Relaxed structures from a DFT study of an O vacancy near the interface of Al2O3/SiO2 on Si(001)

They can include metastable forms and reference structures, such as a clean host or a free molecule. Learned potentials proposed many of the starting structures, and made any amorphous part.

A periodic cell (Al42H4O118Si118, charge +2), relaxed in r2SCAN:
282
Lattice="10.8885 0 0 0 10.8885 0 -0.3053 0.1939 35.7492" pbc="T T T"
Si 7.108 7.015 0.07
Si 1.129 6.56 0.273
Si 9.264 9.316 0.354
Si 6.661 1.081 0.5
Si 3.643 3.52 0.526
Si 9.862 4.287 0.457
Si 4.325 9.924 0.486
Si 2.011 1.777 0.598
Si 5.478 8.115 1.489
Si 2.732 5.395 1.614
Si 8.198 5.49 1.601
Si 0.027 8.166 1.633
Si 0.144 2.701 1.714
Si 5.466 2.688 1.756
Si 8.191 10.81 1.817
Si 2.875 0.099 1.974
Si 4.128 6.789 2.918
Si 9.607 1.35 3.031
Si 6.856 4.121 2.99
Si 9.547 6.825 3.035
Si 1.387 9.526 3.039
Si 1.408 4.113 3.107
Si 6.787 9.431 3.057
Si 4.231 1.408 3.291
Si 8.228 2.739 4.368
Si 0.012 5.455 4.433
Si 5.481 5.464 4.367
Si 2.781 8.14 4.358
Si 8.192 8.148 4.438
Si 0.048 10.887 4.429
Si 2.781 2.784 4.513
Si 5.54 10.826 4.519
Si 1.403 1.371 5.792
Si 6.912 1.36 5.777
Si 4.153 4.138 5.81
Si 9.558 4.078 5.787
Si 1.415 6.806 5.753
Si 6.83 6.794 5.777
Si 4.114 9.489 5.797
Si 9.561 9.534 5.776
Si 5.522 2.723 7.122
Si 8.198 5.447 7.148
Si 0.055 8.17 7.121
Si 2.764 10.887 7.145
Si 0.048 2.727 7.169
Si 2.765 5.474 7.167
Si 5.486 8.148 7.174
Si 8.238 10.899 7.173
Si 4.147 1.37 8.475
Si 9.595 1.355 8.531
Si 1.414 4.102 8.529
Si 6.837 4.096 8.499
Si 4.109 6.819 8.54
Si 9.583 6.815 8.491
Si 1.409 9.519 8.492
Si 6.862 9.529 8.518
Si 8.224 2.757 9.836
Si 2.818 2.739 9.87
Si 5.46 5.438 9.882
Si 0.053 5.487 9.897
Si 2.747 8.182 9.902
Si 8.246 8.172 9.891
Si 0.067 10.853 9.876
Si 5.463 10.876 9.865
Si 6.834 1.401 11.13
Si 1.473 1.32 11.165
Si 9.564 4.113 11.214
Si 6.836 6.804 11.199
Si 4.112 4.125 11.302
Si 1.4 6.851 11.305
Si 4.105 9.519 11.268
Si 9.645 9.488 11.287
Si 8.226 0.069 12.44
Si 0.134 2.724 12.44
Si 5.532 2.728 12.572
Si 8.165 5.463 12.587
Si 5.479 8.128 12.599
Si 2.745 10.878 12.648
Si 2.734 5.504 12.709
Si 0.094 8.156 12.804
Si 9.621 1.422 13.731
Si 6.871 9.616 13.756
Si 4.138 1.396 13.893
Si 1.296 4.07 13.956
Si 6.878 4.055 13.984
Si 9.503 6.711 14.058
Si 4.169 6.817 14.113
Si 1.475 9.596 14.217
Si 8.675 3.042 15.125
Si 8.374 8.502 15.124
Si 5.43 10.807 15.145
Si 2.93 2.93 15.192
Si 10.35 4.84 15.259
Si 10.573 10.811 15.268
Si 5.256 5.09 15.354
O 9.598 9.52 15.419
Si 3.228 8.523 15.491
O 4.037 4.046 15.619
O 4.408 9.624 15.623
H 6.084 0.519 16.334
O 8.295 2.204 16.501
O 2.338 2.333 16.588
O 7.668 8.361 16.601
O 10.453 0.655 16.73
H -0.137 5.147 16.66
O 5.802 5.384 16.851
O 3.003 8.144 17.087
Si 9.202 1.332 17.543
O 7.883 6.261 18.075
Si 8.069 7.847 18.057
Si 2.582 2.37 18.178
Si 6.502 5.437 18.294
O 3.911 10.4 18.256
O 8.338 0.28 18.392
O 9.832 2.439 18.539
Si 3.306 8.913 18.482
O 4.156 2.014 18.561
O 9.574 8.108 18.598
O 2.295 3.834 18.836
O 1.63 1.281 18.891
O 6.922 4.025 18.961
O 7.081 8.661 19.183
O 1.864 9.088 19.231
Si 4.363 0.612 19.338
O 5.665 6.175 19.419
O 4.209 8.298 19.634
Al 7.621 10.368 19.735
O 5.87 0.261 19.934
Si 9.942 2.735 20.098
Al 5.753 7.731 20.108
Si 9.694 8.033 20.224
O 0.095 3.935 20.298
Si 1.713 4.056 20.338
Al 1.54 1.047 20.589
Si 7.049 3.816 20.56
O 9.195 9.552 20.638
O 3.5 0.704 20.764
O 8.513 3.095 20.755
O 8.927 6.805 20.84
O 0.279 7.888 20.832
Si 1.552 8.823 20.764
O 10.545 1.357 20.867
O 2.165 5.45 20.922
O 5.883 2.833 21.05
O 2.157 2.691 21.24
O 7.83 0.461 21.367
Al 6.281 1.212 21.451
O 1.359 10.307 21.502
O 7.14 5.073 21.609
Al 9.529 10.961 21.682
O 6.098 7.946 21.814
O 2.508 8.212 21.946
Al 8.797 5.639 22.105
Al 2.838 6.441 22.137
Al 3.577 1.955 22.219
O 4.462 5.939 22.512
O 5.168 1.18 22.806
O 9.859 4.531 22.831
Al 6.258 6.043 23.005
Al 2.361 9.922 23.051
Al 5.606 8.671 23.29
O 10.078 10.802 23.292
O 2.65 0.826 23.4
O 3.357 3.195 23.53
O 8.077 6.473 23.497
O 4.056 9.534 23.555
O 2.307 5.862 23.738
Al 3.979 4.824 23.901
O 5.835 4.629 24.026
Al 4.879 0.148 24.175
O 0.511 2.477 24.221
O 6.382 10.056 24.165
Al 10.1 3.747 24.307
O 5.902 7.351 24.367
Al 10.223 1.158 24.471
Al 2.218 2.214 24.51
O -0.172 7.562 24.453
O 1.679 9.43 24.626
Al 8.974 7.261 24.746
O 8.965 2.345 24.826
Al 1.012 6.299 24.794
O 8.831 9.006 25.037
Al -0.143 9.315 25.173
O -0.08 4.971 25.362
Al 7.359 9.727 25.583
Al 5.883 4.312 25.745
O 4.047 4.707 25.689
Al 3.147 9.398 25.7
O -0.119 0.192 25.767
O 4.168 10.957 25.788
O 5.758 2.381 25.973
O 3.89 7.837 26.039
Al 7.621 2.264 26.098
O 7.63 4.042 26.134
Al 5.528 7.276 26.08
O 2.632 2.168 26.23
O 7.687 0.357 26.363
O 1.54 6.503 26.469
O 8.792 6.776 26.473
Al 4.305 1.736 26.83
O 6.237 5.841 26.785
O 6.52 8.666 26.815
O -0.185 9.05 27.011
Al 0.277 5.269 27.121
Al 3.266 4.655 27.228
Al 7.962 5.366 27.267
O 2.447 9.191 27.337
Al 0.108 10.943 27.501
O 1.585 4.154 27.565
Al 2.611 7.419 27.551
Al 9.683 7.808 27.646
O 9.614 4.487 27.77
O -0.155 2.002 27.917
O 7.965 2.205 27.93
Al 1.595 2.377 27.94
O 4.13 3.285 28.006
O 3.784 6.122 28.024
Al 7.995 0.488 28.096
O 1.729 0.558 28.074
O -0.242 6.529 28.342
O 4.371 0.666 28.408
Al 3.009 10.342 28.491
Al 9.409 2.927 28.577
Al 6.427 8.655 28.605
O 9.544 10.67 28.591
O 8.411 8.315 28.896
O 4.663 9.015 28.926
O 6.722 10.656 29.041
O 8.01 5.702 29.277
O 5.902 6.982 29.413
O 2.257 7.298 29.434
Al 9.902 5.395 29.607
Si 5.441 0.652 29.729
Al 4.022 6.671 29.728
O 2.214 2.791 29.753
Al 4.014 3.259 29.775
O 9.311 3.769 30.129
O 5.338 2.171 30.219
O 2.801 9.892 30.205
Si 9.785 10.88 30.239
O 8.902 1.29 30.431
O 0.707 4.959 30.376
Si 6.98 6.295 30.432
O 4.025 4.975 30.502
Si 8.942 8.133 30.512
Si 4.268 9.215 30.544
O 0.436 10.973 30.497
O 10.129 7.018 30.665
Al 1.166 6.883 30.802
Si 1.313 3.517 30.998
O 9.228 9.6 31.049
O 5.136 10.519 30.968
O 7.639 7.564 31.222
O 4.293 7.792 31.198
Al 9.382 2.64 31.459
Al 1.583 10.152 31.454
O 0.204 2.64 31.704
O 6.548 5.416 31.716
O 1.057 8.485 31.92
O 2.212 6.265 32.046
O 2.541 3.697 32.08
Si 3.292 5.131 32.058
O 2.474 11.027 32.62
O 8.251 2.64 32.693
O 4.413 5.351 33.164
Si 6.015 5.441 33.295
Si 0.432 8.34 33.514
O 6.51 4.103 34.009
O 0.633 9.893 33.997
Si 7.729 3.05 34.118
Si 1.988 10.808 34.123
O 6.393 6.66 34.308
O 1.284 7.385 34.572
O 1.575 1.303 34.845
O 7.153 1.792 34.939
O 8.957 3.744 34.901
H 3.683 3.924 34.854
O 3.071 9.896 34.928
H 9.421 10.289 34.943
O 7.882 8.397 35.541
O -0.276 5.6 35.647
O 5.21 0.234 35.728

A periodic cell (Al42H4O118Si118, charge +2), relaxed in r2SCAN:
282
Lattice="10.8885 0 0 0 10.8885 0 -0.3053 0.1939 35.7492" pbc="T T T"
Si 7.046 7.096 0.042
Si 0.924 6.556 0.161
Si 6.501 1.121 0.327
Si 9.195 9.406 0.359
Si 3.517 3.539 0.452
Si 9.748 4.225 0.543
Si 4.193 9.926 0.519
Si 1.898 1.769 0.584
Si 2.606 5.441 1.512
Si 5.421 8.165 1.509
Si 8.094 5.531 1.592
Si 10.831 8.214 1.592
Si 8.061 0.026 1.726
Si 5.362 2.726 1.668
Si 0.104 2.718 1.799
Si 2.792 0.151 2.016
Si 6.753 4.143 2.946
Si 4.032 6.803 2.862
Si 9.505 1.373 3.016
Si 9.475 6.865 2.998
Si 1.31 9.542 3.021
Si 6.725 9.51 3.026
Si 1.373 4.171 3.103
Si 4.178 1.47 3.269
Si 8.14 2.78 4.345
Si 5.387 5.49 4.332
Si 2.714 8.164 4.333
Si 10.835 5.504 4.412
Si 8.132 8.206 4.406
Si 10.847 10.907 4.409
Si 2.731 2.839 4.511
Si 5.476 10.877 4.506
Si 1.35 6.845 5.738
Si 6.759 6.835 5.724
Si 1.334 1.404 5.752
Si 6.847 1.402 5.768
Si 9.49 4.118 5.752
Si 4.096 4.179 5.813
Si 4.048 9.524 5.763
Si 9.496 9.563 5.771
Si -0.016 2.766 7.14
Si 5.466 2.765 7.121
Si 8.132 5.493 7.117
Si -0.003 8.206 7.115
Si 5.427 8.188 7.146
Si 2.699 10.923 7.119
Si 8.177 0.049 7.163
Si 2.703 5.517 7.158
Si 4.087 1.402 8.455
Si 9.542 1.393 8.511
Si 1.354 4.136 8.505
Si 6.788 4.139 8.484
Si 9.523 6.849 8.471
Si 4.059 6.857 8.52
Si 1.356 9.556 8.476
Si 6.804 9.562 8.498
Si 8.175 2.797 9.825
Si 2.765 2.779 9.851
Si 0 5.522 9.882
Si 5.412 5.479 9.872
Si 2.703 8.22 9.889
Si 8.188 8.207 9.878
Si 0.016 10.895 9.862
Si 5.413 10.916 9.853
Si 1.424 1.365 11.144
Si 6.787 1.441 11.121
Si 9.515 4.152 11.199
Si 6.787 6.839 11.193
Si 4.066 4.157 11.287
Si 1.363 6.878 11.284
Si 9.593 9.523 11.263
Si 4.065 9.554 11.252
Si 8.179 0.103 12.439
Si 0.091 2.769 12.43
Si 5.492 2.771 12.579
Si 8.12 5.496 12.584
Si 5.434 8.162 12.602
Si 2.71 10.93 12.62
Si 2.698 5.534 12.71
Si 0.053 8.191 12.77
Si 9.576 1.471 13.711
Si 6.831 9.644 13.757
Si 4.101 1.428 13.888
Si 1.259 4.1 13.954
Si 6.844 4.094 13.999
Si 9.483 6.739 14.03
Si 4.133 6.843 14.118
Si 1.432 9.644 14.151
Si 8.648 3.076 15.143
Si 8.363 8.529 15.108
Si 2.891 2.953 15.208
Si 5.386 10.832 15.151
Si 10.55 10.862 15.243
Si 10.321 4.88 15.261
O 9.583 9.565 15.332
Si 5.229 5.12 15.412
Si 3.153 8.569 15.446
O 3.996 4.082 15.591
O 4.353 9.648 15.587
H 6.032 0.54 16.344
O 8.284 2.221 16.502
O 2.312 2.357 16.598
O 7.72 8.373 16.59
O 10.437 0.682 16.702
H 10.73 5.21 16.653
O 5.755 5.352 16.919
O 2.835 8.214 17.009
Si 9.193 1.344 17.556
O 7.898 6.246 17.993
Si 8.102 7.831 18.052
Si 2.584 2.369 18.196
O 3.875 10.386 18.238
Si 6.543 5.42 18.336
O 8.338 0.266 18.367
Si 3.235 8.909 18.429
O 4.161 1.99 18.526
O 9.835 2.45 18.535
O 9.599 8.059 18.62
O 1.634 1.277 18.897
O 2.327 3.833 18.854
O 6.996 4.015 18.986
O 7.096 8.658 19.119
Si 4.356 0.592 19.321
O 1.847 9.079 19.258
O 4.191 8.155 19.421
O 5.778 6.157 19.502
Al 7.624 10.347 19.728
O 5.865 0.241 19.89
Al 5.735 7.776 20.048
Si 9.983 2.723 20.105
O 0.134 3.926 20.295
Si 9.711 8.013 20.258
Si 1.753 4.042 20.369
Al 1.562 1.013 20.605
Si 7.104 3.796 20.596
O 9.203 9.539 20.627
O 3.509 0.685 20.747
O 10.575 1.33 20.835
O 8.569 3.082 20.78
Si 1.584 8.779 20.802
O 8.942 6.784 20.878
O 0.295 7.864 20.869
O 5.925 2.812 21.041
O 2.221 5.424 20.961
O 2.183 2.668 21.246
O 7.832 0.466 21.304
Al 6.27 1.177 21.432
O 1.393 10.267 21.525
O 7.208 5.029 21.672
O 6.035 8.251 21.666
Al 9.518 10.968 21.67
O 2.591 8.161 21.927
Al 8.869 5.617 22.163
Al 2.932 6.394 22.182
Al 3.581 1.928 22.251
O 4.563 5.845 22.527
O 5.172 1.147 22.797
O 9.939 4.516 22.889
Al 6.343 5.892 23.118
Al 2.387 9.938 23.086
Al 5.613 8.667 23.249
O 10.037 10.871 23.27
O 2.617 0.832 23.381
O 3.396 3.167 23.559
O 8.136 6.412 23.574
O 4.076 9.548 23.612
O 2.398 5.832 23.786
Al 4.054 4.766 23.95
O 5.926 4.5 24.101
O 6.458 10.017 24.106
Al 4.999 0.135 24.21
O 0.548 2.464 24.263
O 5.89 7.289 24.268
Al 10.173 3.745 24.388
Al 10.229 1.156 24.503
Al 2.247 2.193 24.542
O -0.08 7.521 24.479
O 1.709 9.422 24.635
Al 9.08 7.196 24.816
O 9.007 2.371 24.909
Al 1.106 6.276 24.858
O 8.903 8.936 25.041
Al -0.077 9.262 25.253
O 0.004 4.965 25.441
Al 7.397 9.627 25.548
O 4.148 4.721 25.726
Al 3.217 9.383 25.658
O -0.069 0.157 25.752
Al 5.977 4.242 25.841
O 4.219 10.965 25.783
O 3.83 7.753 25.912
O 5.836 2.305 25.978
Al 5.481 7.212 26.004
Al 7.69 2.13 26.221
O 2.721 2.186 26.245
O 7.767 0.241 26.317
O 7.66 3.927 26.41
O 1.566 6.548 26.549
O 8.94 6.746 26.547
O 6.306 8.678 26.633
O 6.36 5.868 26.722
Al 4.386 1.713 26.842
O -0.077 9.065 27.07
Al 0.347 5.351 27.232
Al 3.389 4.704 27.277
Al 8.049 5.391 27.331
O 2.58 9.208 27.322
Al 2.723 7.447 27.541
Al 0.231 10.982 27.489
O 1.712 4.223 27.599
O -0.006 2.072 27.718
O 9.711 4.527 27.848
Al 9.679 7.93 27.768
Al 1.716 2.409 27.892
O 8.152 1.91 27.974
O 4.269 3.325 28.003
O 3.998 6.205 27.983
O 1.826 0.573 28.088
Al 8.178 10.969 28.063
O 8.254 8.901 28.249
O 4.433 0.714 28.432
Al 9.515 2.864 28.437
Al 6.479 8.758 28.444
O -0.231 6.622 28.54
Al 3.109 10.359 28.489
O 9.823 10.858 28.728
O 4.712 9.018 28.896
O 6.739 10.709 29.018
O 8.17 5.781 29.39
O 2.401 7.241 29.412
O 6.145 7.172 29.496
Si 5.545 0.7 29.73
O 2.34 2.704 29.706
Al 9.962 5.286 29.691
Al 4.211 6.724 29.707
Al 4.118 3.256 29.768
O 9.402 3.537 30.069
O 0.864 4.808 30.242
O 2.923 9.908 30.209
O 5.439 2.206 30.253
Si 9.975 10.734 30.371
O 4.151 5.001 30.455
Si 7.214 6.491 30.529
Si 4.397 9.235 30.523
Al 1.292 6.684 30.694
O 9.674 9.19 30.7
O 0.594 11.047 30.688
Si 1.435 3.411 30.947
O 8.965 0.896 30.986
O 10.341 6.605 31.049
O 5.224 10.551 30.968
O 4.395 7.818 31.203
Al 9.482 2.486 31.481
O 7.978 7.562 31.484
Al 1.761 10.125 31.473
O 6.594 5.568 31.727
Si 9.546 7.91 31.67
O 0.312 2.65 31.757
O 1.247 8.447 31.876
O 2.723 3.603 31.978
Si 3.401 5.074 31.991
O 2.28 6.163 32.028
O 8.375 2.903 32.702
O 2.544 10.918 32.781
O 4.474 5.278 33.157
Si 6.054 5.54 33.273
Si 0.33 8.342 33.259
O 0.46 9.835 33.907
Si 7.704 3.079 34.096
O 6.672 4.317 34.101
Si 1.826 10.706 34.175
O 6.294 6.808 34.293
O 0.883 7.318 34.404
O 6.876 1.807 34.693
H 3.566 3.928 34.781
O 1.364 1.192 34.904
H 9.385 10.351 34.944
O 2.794 9.773 35.118
O 8.855 3.416 35.19
O 7.859 8.447 35.538
O 10.424 5.553 35.646
O 5.03 0.239 35.666

A periodic cell (Al42H4O118Si118, charge +1, net moment 1 μB), relaxed in r2SCAN:
282
Lattice="10.8885 0 0 0 10.8885 0 -0.3053 0.1939 35.7492" pbc="T T T"
Si 7.125 7.012 0.092
Si 1.111 6.558 0.295
Si 9.251 9.319 0.404
Si 6.637 1.082 0.525
Si 3.622 3.519 0.54
Si 9.847 4.291 0.459
Si 4.318 9.923 0.496
Si 1.994 1.778 0.613
Si 5.472 8.114 1.483
Si 2.71 5.396 1.619
Si 8.194 5.483 1.615
Si 0.019 8.175 1.645
Si 0.122 2.7 1.709
Si 5.45 2.689 1.759
Si 8.158 10.806 1.831
Si 2.869 0.099 1.977
Si 4.123 6.782 2.923
Si 9.595 1.342 3.039
Si 6.846 4.113 3.004
Si 1.392 4.103 3.118
Si 9.548 6.819 3.052
Si 6.769 9.42 3.079
Si 1.387 9.522 3.054
Si 4.222 1.405 3.305
Si 8.22 2.731 4.371
Si 0.004 5.447 4.438
Si 5.474 5.461 4.369
Si 2.778 8.135 4.36
Si 8.185 8.142 4.438
Si 0.037 10.883 4.43
Si 2.77 2.779 4.511
Si 5.525 10.819 4.523
Si 1.395 1.365 5.799
Si 6.904 1.353 5.783
Si 4.143 4.133 5.816
Si 9.549 4.07 5.797
Si 1.409 6.801 5.76
Si 6.826 6.789 5.785
Si 4.104 9.484 5.809
Si 9.553 9.529 5.784
Si 5.513 2.718 7.117
Si 8.188 5.441 7.147
Si 0.047 8.165 7.118
Si 2.752 10.881 7.144
Si 0.04 2.721 7.167
Si 2.759 5.469 7.165
Si 5.481 8.144 7.172
Si 8.231 10.895 7.172
Si 4.139 1.363 8.478
Si 9.588 1.35 8.536
Si 1.407 4.096 8.533
Si 6.83 4.088 8.502
Si 4.104 6.814 8.543
Si 9.576 6.808 8.494
Si 1.399 9.513 8.496
Si 6.855 9.524 8.523
Si 8.217 2.753 9.832
Si 2.812 2.735 9.864
Si 5.453 5.432 9.875
Si 0.045 5.48 9.893
Si 2.742 8.178 9.895
Si 8.24 8.167 9.885
Si 0.059 10.848 9.871
Si 5.454 10.87 9.859
Si 6.826 1.395 11.128
Si 1.466 1.316 11.164
Si 9.559 4.105 11.217
Si 6.829 6.798 11.197
Si 4.106 4.12 11.301
Si 1.394 6.848 11.303
Si 4.098 9.513 11.27
Si 9.636 9.485 11.287
Si 0.128 2.715 12.436
Si 8.218 10.953 12.429
Si 5.525 2.724 12.562
Si 8.157 5.458 12.581
Si 5.475 8.123 12.591
Si 2.738 10.874 12.64
Si 2.727 5.5 12.699
Si 0.087 8.153 12.795
Si 9.614 1.411 13.731
Si 6.868 9.61 13.754
Si 4.131 1.395 13.89
Si 1.292 4.064 13.953
Si 6.868 4.051 13.983
Si 9.495 6.708 14.055
Si 4.163 6.813 14.111
Si 1.469 9.594 14.216
Si 8.667 3.038 15.111
Si 8.373 8.499 15.114
Si 5.423 10.802 15.131
Si 2.93 2.933 15.181
Si 10.341 4.833 15.245
Si 5.249 5.089 15.343
Si 10.569 10.802 15.258
Si 3.224 8.521 15.475
O 9.592 9.514 15.451
O 4.033 4.046 15.64
O 4.404 9.622 15.636
H 6.076 0.516 16.322
O 8.294 2.209 16.504
O 2.34 2.331 16.587
O 7.659 8.349 16.598
O 10.458 0.654 16.728
H 10.736 5.133 16.652
O 5.801 5.392 16.848
O 3.001 8.142 17.085
Si 9.208 1.333 17.528
Si 8.069 7.844 18.048
O 7.882 6.26 18.098
Si 2.583 2.374 18.169
Si 6.495 5.436 18.286
O 3.913 10.403 18.26
O 8.348 0.288 18.4
O 9.838 2.438 18.538
Si 3.309 8.913 18.469
O 4.156 2.021 18.571
O 9.573 8.106 18.598
O 2.296 3.834 18.842
O 1.635 1.286 18.893
O 6.916 4.023 18.96
O 7.084 8.661 19.186
O 1.87 9.097 19.23
Si 4.364 0.615 19.335
O 5.66 6.167 19.424
O 4.208 8.301 19.633
Al 7.624 10.368 19.726
O 5.872 0.264 19.934
Si 9.941 2.732 20.092
Al 5.753 7.729 20.098
Si 9.697 8.033 20.219
O 0.094 3.932 20.308
Si 1.712 4.053 20.338
Al 1.542 1.048 20.585
Si 7.049 3.819 20.555
O 9.199 9.55 20.642
O 3.504 0.704 20.768
O 8.514 3.097 20.756
O 8.936 6.806 20.848
O 0.284 7.89 20.828
Si 1.556 8.825 20.758
O 10.546 1.357 20.872
O 2.16 5.446 20.93
O 5.885 2.838 21.058
O 2.157 2.69 21.247
O 7.831 0.458 21.372
Al 6.286 1.215 21.445
O 1.362 10.308 21.504
O 7.143 5.073 21.609
Al 9.532 10.958 21.679
O 6.094 7.931 21.814
O 2.508 8.214 21.948
Al 8.8 5.637 22.105
Al 2.835 6.442 22.138
Al 3.583 1.955 22.212
O 4.459 5.939 22.514
O 5.173 1.179 22.803
O 9.865 4.538 22.842
Al 6.259 6.048 22.992
Al 2.363 9.919 23.046
Al 5.607 8.669 23.286
O 10.079 10.798 23.294
O 2.662 0.823 23.405
O 3.365 3.194 23.53
O 8.078 6.475 23.497
O 4.055 9.529 23.561
O 2.306 5.862 23.742
Al 3.984 4.824 23.899
O 5.841 4.635 24.024
Al 4.877 0.149 24.168
O 0.517 2.477 24.222
O 6.382 10.056 24.16
Al 10.105 3.747 24.312
O 5.904 7.353 24.367
Al 10.228 1.159 24.466
Al 2.226 2.214 24.508
O -0.17 7.56 24.456
O 1.681 9.433 24.624
Al 8.975 7.259 24.745
O 8.97 2.346 24.826
Al 1.012 6.296 24.798
O 8.832 9.005 25.041
Al -0.141 9.317 25.168
O -0.079 4.967 25.373
Al 7.358 9.729 25.577
Al 5.892 4.318 25.742
O 4.054 4.712 25.687
Al 3.153 9.401 25.692
O -0.119 0.196 25.767
O 4.176 10.96 25.786
O 5.767 2.39 25.974
O 3.892 7.837 26.036
Al 7.63 2.271 26.1
O 7.641 4.049 26.134
Al 5.531 7.276 26.078
O 2.639 2.173 26.228
O 7.687 0.36 26.356
O 1.542 6.501 26.473
O 8.798 6.773 26.473
Al 4.312 1.743 26.828
O 6.243 5.844 26.785
O 6.52 8.67 26.812
O -0.176 9.05 27.006
Al 0.279 5.264 27.131
Al 3.273 4.659 27.226
Al 7.969 5.366 27.276
O 2.454 9.195 27.332
Al 2.617 7.423 27.545
Al 0.117 10.946 27.499
O 1.593 4.156 27.566
Al 9.688 7.811 27.64
O 9.62 4.477 27.798
O -0.151 2.006 27.939
O 7.972 2.207 27.928
Al 1.599 2.38 27.945
O 4.14 3.292 28.006
O 3.791 6.127 28.021
Al 8 0.489 28.086
O 1.739 0.561 28.066
O -0.242 6.533 28.343
O 4.378 0.674 28.405
Al 3.019 10.344 28.488
Al 9.406 2.914 28.626
Al 6.428 8.661 28.602
O 9.549 10.668 28.578
O 8.416 8.325 28.886
O 4.665 9.028 28.921
O 6.73 10.662 29.038
O 8.009 5.717 29.269
O 5.904 6.995 29.408
O 2.261 7.305 29.424
Al 9.898 5.4 29.609
Si 5.448 0.659 29.725
O 2.224 2.796 29.749
Al 4.026 6.676 29.726
Al 4.024 3.268 29.776
O 5.349 2.178 30.213
O 9.293 3.795 30.163
O 2.806 9.902 30.204
Si 9.797 10.892 30.223
O 8.941 1.329 30.383
O 0.709 4.964 30.367
Si 6.981 6.307 30.431
O 4.032 4.982 30.497
Si 8.944 8.15 30.503
Si 4.272 9.225 30.543
O 0.446 10.966 30.485
O 10.13 7.034 30.663
Al 1.172 6.886 30.79
Si 1.323 3.525 30.993
O 9.221 9.622 31.037
O 5.144 10.527 30.964
O 7.64 7.583 31.211
O 4.293 7.8 31.192
Al 9.388 2.649 31.48
Al 1.591 10.161 31.462
O 0.215 2.641 31.69
O 6.554 5.427 31.709
O 1.071 8.483 31.906
O 2.215 6.266 32.033
O 2.552 3.703 32.071
Si 3.302 5.138 32.061
O 2.478 11.038 32.625
O 8.267 2.568 32.715
O 4.422 5.374 33.156
Si 6.028 5.434 33.301
Si 0.486 8.344 33.505
O 6.495 4.059 33.951
O 0.628 9.898 33.961
Si 7.728 3.027 34.129
Si 1.986 10.819 34.134
O 6.424 6.634 34.317
O 1.261 7.381 34.567
O 1.552 1.305 34.847
O 8.939 3.778 34.877
H 3.657 3.916 34.862
O 3.056 9.893 34.929
O 7.157 1.788 34.968
H 9.442 10.28 34.994
O 7.914 8.378 35.526
O -0.295 5.608 35.634
O 5.191 0.24 35.713
